r2SCAN meta-GGA run on lithium permanganate (LiMnO4) (space group Cmcm, #63) (remark: without LO-TO splitting) finished: highest optical phonon frequency at Γ = 1019 cm⁻¹
r²SCAN+U run on BaLa4Cu4FeO13 (space group P4/m) finished: mean vibrational frequency = 277 cm⁻¹, Debye temperature from the mean phonon frequency = 531 K, largest gap in the phonon spectrum = 60 cm⁻¹, E_ZPE = 51.5 meV per atom, isochoric specific heat capacity (298 K) = 0.399 J g⁻¹ K⁻¹
HSE06 + SOC run on molybdenum disulfide (MoS2) (space group P-6m2, #187), conduction-band electrons finished: 600 K Seebeck coefficient when doped to 1e+18 carriers per cubic centimeter = -672 μV K⁻¹, 600 K Seebeck coefficient when doped to 1e+19 carriers per cubic centimeter = -475 μV K⁻¹, 600 K Seebeck coefficient when doped to 1e+20 carriers per cubic centimeter = -282 μV K⁻¹, 600 K Seebeck coefficient when doped to 1e+21 carriers per cubic centimeter = -120 μV K⁻¹
HSE06 hybrid DFT run on Mg5MnS6 (space group C2/m, #12) finished: electronic dielectric constant = 5.24, index of refraction = 2.29, double refraction = 0.002, electronic zero-frequency reflectivity R(0) = 0.154, electronic part of the polarisability (αel) = 29.5 Å³ per formula unit
HSE06 + SOC run on Ag2GeMgSe4 (space group I-4, #82), p-type carriers finished: maximum power factor divided by relaxation time at 300 K = 12 ×10¹⁰ W/(m K² s), maximum power factor divided by relaxation time at 600 K = 29 ×10¹⁰ W/(m K² s), maximum power factor divided by relaxation time at 900 K = 41 ×10¹⁰ W/(m K² s)
r2SCAN meta-GGA run on Mo3S4 (space group R-3) finished: bulk resistivity at room temperature = 510 μΩ·cm
r2SCAN meta-GGA run on GaGd3MnS7 (space group P63, #173), at 600 K finished: grain-interior phonon thermal conductivity parallel to a at 100 nm grain size = 0.71 W/(m K), lattice thermal conductivity along the b axis within a single 100 nm grain = 0.71 W/(m K), κL along c in a single 100 nm grain = 1.0 W/(m K)
r2SCAN meta-GGA run on NiRh4Zn5 (space group P4/mmm) finished: free-carrier plasma frequency = 5.9 eV, root-mean-square Fermi velocity = 0.65 ×10⁶ m/s, electronic density of states N(EF) for both spin directions = 0.41 per eV per atom, dimensionless electron–phonon coupling (EPC) strength λ = 0.16, transport electron-phonon coupling constant = 0.18, median phonon energy weighted by α_tr²F(ω)/ω = 14 meV
r2SCAN meta-GGA run on AlGa3O6 (space group R-3, #148) finished: electronic dielectric constant = 3.75, ionic contribution to the dielectric constant = 9.31, index of refraction = 1.94, double refraction = 0.025, electronic zero-frequency reflectivity R(0) = 0.102, electronic part of the polarisability (αel) = 10.7 Å³ per formula unit
r2SCAN meta-GGA run on BaGe(BO3)2 (space group R-3), at 600 K finished: κ_lat (a axis) = 4.1 W/(m K), lattice thermal conductivity along the b axis = 4.1 W/(m K), c-axis phonon thermal conductivity kph = 1.6 W/(m K)
r2SCAN meta-GGA run on LiSrB3S6 (space group Cc) finished: highest polar LO phonon frequency = 964 cm⁻¹
r2SCAN meta-GGA run on Ba4O10Sn3 (space group I4/mmm, #139), at 600 K finished: grain-interior phonon thermal conductivity parallel to a at 100 nm grain size = 2.7 W/(m K), lattice thermal conductivity along the b axis within a single 100 nm grain = 2.7 W/(m K), κL along c in a single 100 nm grain = 1.4 W/(m K)
HSE06 + SOC run on Ba6F26Mg7 (space group Immm, #71), p-type carriers (remark: The holes are so heavy that they may hop rather than move in bands, which the calculation assumes) finished: 900 K Seebeck coefficient when doped to 1e+18 carriers per cubic centimeter = 805 μV K⁻¹, 900 K Seebeck coefficient when doped to 1e+19 carriers per cubic centimeter = 607 μV K⁻¹, 900 K Seebeck coefficient when doped to 1e+20 carriers per cubic centimeter = 409 μV K⁻¹, 900 K Seebeck coefficient when doped to 1e+21 carriers per cubic centimeter = 213 μV K⁻¹
r²SCAN+rVV10 run on BaCaZnBi2 (space group Cmc21) finished: one-dimensional r.m.s. amplitude of vibration of barium atoms at 0 K = 0.043 angstrom, one-dimensional r.m.s. amplitude of vibration of calcium atoms at 0 K = 0.054 angstrom, one-dimensional r.m.s. amplitude of vibration of zinc atoms at 0 K = 0.052 angstrom, one-dimensional r.m.s. amplitude of vibration of bismuth atoms at 0 K = 0.036 angstrom
r2SCAN meta-GGA run on NaZnAs (space group P4/nmm), at 300 K finished: grain-interior phonon thermal conductivity parallel to a at 100 nm grain size = 2.6 W/(m K), lattice thermal conductivity along the b axis within a single 100 nm grain = 2.6 W/(m K), κL along c in a single 100 nm grain = 1.3 W/(m K)
r²SCAN + SOC run on C3H12NNaO8P2 (space group P-1, #2), p-type carriers (remark: The holes are so heavy that they may hop rather than move in bands, which the calculation assumes) finished: 300 K Seebeck coefficient when doped to 1e+18 carriers per cubic centimeter = 711 μV K⁻¹, 300 K Seebeck coefficient when doped to 1e+19 carriers per cubic centimeter = 512 μV K⁻¹, 300 K Seebeck coefficient when doped to 1e+20 carriers per cubic centimeter = 313 μV K⁻¹, 300 K Seebeck coefficient when doped to 1e+21 carriers per cubic centimeter = 105 μV K⁻¹
r2SCAN meta-GGA run on BCa2HN2 (space group Pnma, #62) finished: average energy of the polar longitudinal-optic modes = 70 meV
HSE06 + SOC run on Ga2SnSe4 (space group Cccm), holes finished: 300 K Seebeck coefficient when doped to 1e+18 carriers per cubic centimeter = 444 μV K⁻¹, 300 K Seebeck coefficient when doped to 1e+19 carriers per cubic centimeter = 251 μV K⁻¹, 300 K Seebeck coefficient when doped to 1e+20 carriers per cubic centimeter = 100 μV K⁻¹, 300 K Seebeck coefficient when doped to 1e+21 carriers per cubic centimeter = 32 μV K⁻¹
r²SCAN+rVV10 run on As4GeSe8 (space group F-43m, #216) finished: minimum Ge–Se interatomic distance = 2.36 angstrom, minimum As–Se interatomic distance = 2.56 angstrom
r2SCAN meta-GGA run on KYSiS4 (space group P21) finished: V/N = 25 Å³/atom
r²SCAN and HSE06 run on CCuFKO3 (space group Pmc21, #26) finished: highest polar LO phonon frequency = 1592 cm⁻¹
r2SCAN meta-GGA run on A-type lutetium oxide (space group P-3m1, #164), at 300 K finished: median mean free path of heat carriers = 12 nm, thermal-conductivity-weighted median phonon group velocity = 3.0 km/s, median lifetime of the phonons responsible for heat conduction = 4.5 ps
r2SCAN meta-GGA run on yttrium fluoroselenide (YSeF) (space group Cmcm, #63) finished: electron polaron coupling constant α = 5.36, polaron binding energy E_pol (electron) = 217 meV, hole Fröhlich coupling constant = 2.45, binding energy E_pol of a hole polaron = 96 meV, polaronic hole mass = 1.4 m_0, average energy of the polar longitudinal-optic modes = 37 meV
r2SCAN meta-GGA run on hafnium titanate (HfTiO4) (space group P-1, #2) finished: one-dimensional r.m.s. amplitude of vibration of hafnium atoms at 298 K = 0.059 angstrom, one-dimensional r.m.s. amplitude of vibration of titanium atoms at 298 K = 0.062 angstrom, one-dimensional r.m.s. amplitude of vibration of oxygen atoms at 298 K = 0.075 angstrom
r2SCAN meta-GGA run on BiGaNi2Ti2 (space group I-42d, #122) finished: averaged Ti self-IFC = 151 N/m, averaged Ni self-IFC = 161 N/m, averaged Ga self-IFC = 132 N/m, averaged Bi self-IFC = 202 N/m
r²SCAN + SOC run on Ag2GaInSe4 (space group I-4, #82), p-type carriers (remark: The undoped crystal's own electrons and holes change the coefficient by 10 μV/K or more up to 10¹⁸ per cm³ at 600 K and up to 10¹⁹ at 900 K, and the second set's often at heavier doping and lower temperature too. Those values, of which some even have their sign reversed, hang on the gap, and on giving electrons and holes the same relaxation time. r2SCAN usually makes a gap too narrow. HSE06 gives these bands a gap of 1.15 eV) finished: maximum power factor divided by relaxation time at 300 K = 9.0 ×10¹⁰ W/(m K² s), maximum power factor divided by relaxation time at 600 K = 27 ×10¹⁰ W/(m K² s), maximum power factor divided by relaxation time at 900 K = 43 ×10¹⁰ W/(m K² s)
r²SCAN+U run on CrInMnO4 (space group Imma, #74), at 300 K finished: third-order force as a percentage of the second-order force for classical thermal displacements = 16, 4ph percentage of the scattering rate of heat-carrying modes = 4, percentage of lattice thermal conductivity from wave-like tunnelling = 1
r2SCAN meta-GGA run on Ga2GeSe (space group I-42d, #122), at 300 K finished: κ_lat (a axis) = 9.9 W/(m K), lattice thermal conductivity along the b axis = 9.9 W/(m K), c-axis phonon thermal conductivity kph = 9.6 W/(m K)
HSE06 + SOC run on BaAlSiH (space group P3m1), holes finished: maximum power factor divided by relaxation time at 300 K = 13 ×10¹⁰ W/(m K² s), maximum power factor divided by relaxation time at 600 K = 48 ×10¹⁰ W/(m K² s), maximum power factor divided by relaxation time at 900 K = 81 ×10¹⁰ W/(m K² s)
r2SCAN meta-GGA run on AlNiYb (space group P-62m, #189) finished: energy below which phonons contribute half of the electrical resistivity at 77 K = 12 meV
r2SCAN meta-GGA run on Al2Bi2O7Sr (space group R32, #155) (remark: signs depend on the cell's orientation) finished: d11 coefficient for second-harmonic generation = 4.27 pm/V
HSE06 hybrid DFT run on SSi2Te3 (space group Cm, #8) finished: electronic dielectric constant = 5.89, index of refraction = 2.43, double refraction = 0.589, electronic zero-frequency reflectivity R(0) = 0.173, electronic part of the polarisability (αel) = 29.2 Å³ per formula unit